## NiCo$_{2}$Fe$_{3}$ in P4/mmm, no. 123, $\mathrm{Co_{Ni}}$[0], simulation box of 24 atoms
PBEsol results
remark: doubtful: the result may have an error that comes from the set-up or the analysis
average displacement of first-nearest-neighbor atoms away from the defect site: -0.002 Å

## InSc$_{2}$N$_{3}$ in I4/mmm, no. 139, $\mathrm{Vac_{In}}$[0], simulation box of 30 atoms
r2SCAN results
average displacement of first-nearest-neighbor atoms away from the defect site: 0.139 Å
maximum host-atom displacement: 0.165 Å

## GaInBAs$_{3}$ in P3m1, no. 156, $\mathrm{Vac_{In}}$[0], simulation box of 24 atoms
PBEsol results
average displacement of first-nearest-neighbor atoms away from the defect site: -0.434 Å
maximum host-atom displacement: 0.545 Å

## ordered In$_{0.5}$Al$_{0.5}$P in P$\bar{4}$m2, no. 115, $\mathrm{Vac_{In}}$[0], biaxial ε$_{∥}$ = -1% on (001), 32 atoms/cell
PBEsol results
average displacement of first-nearest-neighbor atoms away from the defect site: -0.318 Å
maximum host-atom displacement: 0.368 Å

## NiRuSi$_{2}$ in P2$_{1}$, no. 4, $\mathrm{Si_{Ni}}$[0], simulation box of 32 atoms
r2SCAN results
average displacement of first-nearest-neighbor atoms away from the defect site: 0.040 Å
maximum host-atom displacement: 0.217 Å

## Al$_{2}$Ga$_{3}$AsSb$_{4}$ in Imm2, no. 44, $\mathrm{Ga_{Al}}$[0] (next to 2 As and 2 Sb), simulation box of 50 atoms
r2SCAN results
average displacement of first-nearest-neighbor atoms away from the defect site: -0.002 Å
maximum host-atom displacement: 0.007 Å

## ordered Hf$_{0.5}$Ti$_{0.5}$O$_{2}$ in Pc, no. 7, $\mathrm{Vac_{O}}$[0] (next to 2 Hf and 2 Ti), simulation box of 24 atoms
r2SCAN results
remark: doubtful: a label or description may not fit the structure that was computed
average displacement of first-nearest-neighbor atoms away from the defect site: 0.023 Å
maximum host-atom displacement: 0.501 Å

## Sc2In3Al3N8 in Cmm2, neutral In-on-Sc antisite (site 1 of 2), 32-atom cell
PBE results
average displacement of first-nearest-neighbor atoms away from the defect site: 0.067 Å
maximum host-atom displacement: 0.073 Å

## Ga$_{8}$Te$_{2}$Se$_{5}$S in Pm, no. 6, $\mathrm{Vac_{Se}}$[0] (site 2 of 5), simulation box of 32 atoms
PBE+D3(BJ) results
average displacement of first-nearest-neighbor atoms away from the defect site: -0.111 Å
maximum host-atom displacement: 0.450 Å

## Sn3Ge5 in R3m, neutral Ge vacancy (site 4 of 5), 32-atom cell
PBEsol results
average displacement of first-nearest-neighbor atoms away from the defect site: -0.511 Å
maximum host-atom displacement: 1.903 Å

## CSi$_{4}$ in C2/m, no. 12, $\mathrm{C_{Si}}$[0] (site 2 of 4), simulation box of 30 atoms
r2SCAN results
average displacement of first-nearest-neighbor atoms away from the defect site: -0.318 Å
maximum host-atom displacement: 0.387 Å

## Heusler InMnNi$_{2}$, $\mathrm{Vac_{In}}$[0], simulation box of 32 atoms
PBEsol results
average displacement of first-nearest-neighbor atoms away from the defect site: -0.235 Å
maximum host-atom displacement: 0.235 Å

## ordered NaCl$_{0.75}$Br$_{0.25}$ in Immm, no. 71, $\mathrm{Vac_{Br}}$[0], biaxial ε$_{∥}$ = -0.75% on (100), 32 atoms/cell
PBE results
average displacement of first-nearest-neighbor atoms away from the defect site: -0.060 Å
maximum host-atom displacement: 0.080 Å

## hexagonal GaInO$_{3}$, $\mathrm{Vac_{Ga}}$[0], simulation box of 30 atoms
PBEsol results
average displacement of first-nearest-neighbor atoms away from the defect site: 0.110 Å
maximum host-atom displacement: 0.118 Å

## Mg3ZnO4 in R-3m, neutral Mg-on-Zn antisite, 32-atom cell
PBEsol results
average displacement of first-nearest-neighbor atoms away from the defect site: -0.023 Å
maximum host-atom displacement: 0.023 Å

## Ga$_{3}$PAs$_{2}$ in P3m1, no. 156, $\mathrm{P_{Ga}}$[0] (site 2 of 6), simulation box of 36 atoms
PBEsol results
average displacement of first-nearest-neighbor atoms away from the defect site: 0.052 Å
maximum host-atom displacement: 0.084 Å

## TaTiSr$_{2}$O$_{6}$ in P4/mmm, no. 123, $\mathrm{Vac_{O}}$[0] (next to 2 Ti), simulation box of 30 atoms
PBEsol results
average displacement of first-nearest-neighbor atoms away from the defect site: 0.033 Å
maximum host-atom displacement: 0.076 Å

## TaC (tantalum monocarbide) in P6$_{3}$mc, no. 186, $\mathrm{Vac_{C}}$[0] (site 1 of 2), simulation box of 32 atoms
PBE results
average displacement of first-nearest-neighbor atoms away from the defect site: -0.158 Å
maximum host-atom displacement: 0.231 Å

## Ni4GeSi in Pmn21, neutral Si-on-Ni antisite (site 4 of 4), 24-atom cell
PBEsol results
average displacement of first-nearest-neighbor atoms away from the defect site: -0.013 Å
maximum host-atom displacement: 0.304 Å

## CuAu-ordered GaAs$_{0.5}$Sb$_{0.5}$ in P$\bar{4}$m2, no. 115, $\mathrm{Vac_{As}}$[0], biaxial ε$_{∥}$ = +2.4% on (001), 32 atoms/cell
PBEsol results
average displacement of first-nearest-neighbor atoms away from the defect site: -0.372 Å
maximum host-atom displacement: 0.596 Å

## TaWC in P3m1, neutral Ta vacancy, 27-atom cell
PBEsol results
average displacement of first-nearest-neighbor atoms away from the defect site: 0.010 Å
maximum host-atom displacement: 0.063 Å

## ordered AlSe$_{0.5}$S$_{0.5}$ in Pmn2$_{1}$, no. 31, $\mathrm{Vac_{Al}}$[0] (next to 1 Al and 3 S), simulation box of 32 atoms
PBE results
average displacement of first-nearest-neighbor atoms away from the defect site: 0.143 Å
maximum host-atom displacement: 0.782 Å

## 2H-molybdenum diselenide, $\mathrm{Vac_{Mo}}$[0], simulation box of 24 atoms
PBE+D3(BJ) results
average displacement of first-nearest-neighbor atoms away from the defect site: -0.069 Å
maximum host-atom displacement: 0.069 Å

## Cd3Hg2S5 in R3m, neutral Cd vacancy (site 3 of 3), 30-atom cell
r2SCAN results
average displacement of first-nearest-neighbor atoms away from the defect site: -0.111 Å
maximum host-atom displacement: 0.216 Å